revPBE gives inverse spinel NFO in Imma, No. 74 (remark: the same as without the splitting, since it is a metal in revPBE) a highest Γ-point phonon frequency including LO-TO splitting of 584 1/cm.